Task: estimate the DFT (r2SCAN) result for BaLa2(TeO6)(O2) [P-1].
Answer: vibrational free energy (50 K) 58 meV/atom, vibrational free energy (100 K) 55 meV/atom, vibrational free energy (200 K) 42 meV/atom, vibrational free energy (298 K) 20 meV/atom, vibrational free energy (600 K) -82 meV/atom and vibrational free energy (1000 K) -275 meV/atom

Q: What does DFT (r2SCAN) give for FeON [I4/mmm]?
A: The vibrational free energy (50 K) is 72 meV/atom, the vibrational free energy (100 K) is 71 meV/atom, the vibrational free energy (200 K) is 62 meV/atom, the vibrational free energy (298 K) is 46 meV/atom, the vibrational free energy (600 K) is -42 meV/atom and the vibrational free energy (1000 K) is -213 meV/atom.

Q: What does r2SCAN+U give for V$_4$O$_7$F$_5$ [P1]?
A: The vibrational free energy (50 K) is 71 meV/atom, the vibrational free energy (100 K) is 70 meV/atom, the vibrational free energy (200 K) is 62 meV/atom, the vibrational free energy (298 K) is 46 meV/atom, the vibrational free energy (600 K) is -38 meV/atom and the vibrational free energy (1000 K) is -203 meV/atom.

Q: What does DFT (r2SCAN) give for ZnScAlO$_4$ [Imma]?
A: The vibrational free energy (50 K) is 74 meV/atom, the vibrational free energy (100 K) is 73 meV/atom, the vibrational free energy (200 K) is 67 meV/atom, the vibrational free energy (298 K) is 54 meV/atom, the vibrational free energy (600 K) is -20 meV/atom and the vibrational free energy (1000 K) is -172 meV/atom.

Task: estimate the r2SCAN+rVV10 result for Ba$_2$ZnGeO [P2$_1$/m].
Answer: vibrational free energy (50 K) 25 meV/atom, vibrational free energy (100 K) 19 meV/atom, vibrational free energy (200 K) -5 meV/atom, vibrational free energy (298 K) -41 meV/atom, vibrational free energy (600 K) -195 meV/atom and vibrational free energy (1000 K) -457 meV/atom

Task: estimate the DFT (r2SCAN) result for Sr$_2$PdIrO$_6$ [C2/m].
Answer: vibrational free energy (50 K) 59 meV/atom, vibrational free energy (100 K) 57 meV/atom, vibrational free energy (200 K) 46 meV/atom, vibrational free energy (298 K) 26 meV/atom, vibrational free energy (600 K) -71 meV/atom and vibrational free energy (1000 K) -255 meV/atom

Q: What does r2SCAN+rVV10 give for SnSeS [P63mc]?
A: The vibrational free energy (50 K) is 31 meV/atom, the vibrational free energy (100 K) is 27 meV/atom, the vibrational free energy (200 K) is 7 meV/atom, the vibrational free energy (298 K) is -23 meV/atom, the vibrational free energy (600 K) is -159 meV/atom and the vibrational free energy (1000 K) is -398 meV/atom.

Q: What does r2SCAN+U give for olivine-type LiMnAsO$_4$?
A: The vibrational free energy (50 K) is 69 meV/atom, the vibrational free energy (100 K) is 67 meV/atom, the vibrational free energy (200 K) is 58 meV/atom, the vibrational free energy (298 K) is 41 meV/atom, the vibrational free energy (600 K) is -46 meV/atom and the vibrational free energy (1000 K) is -216 meV/atom.